Simulation summary

At the level of a mean-field microkinetic model on optB88-vdW//rev-vdW-DF2 (worse than guessing on published processes), tungsten thermal ALD on the W(110) surface by alternating WOF$_4$ and HCOOH pulses (doses: 10 Pa for 2 s then 100 Pa for 10 s, with 5 s purges) (remark: this model missed its lab check; saturation is unsure, as dense layers rebuild the surface; no growth of W, with solid W17O47 favoured; that may be false, as this functional puts deposition too far uphill) shows a net W deposition per ALD cycle at 300 °C of 0.00 atoms/nm² and a net W deposition per ALD cycle at 400 °C of 0.00 atoms/nm².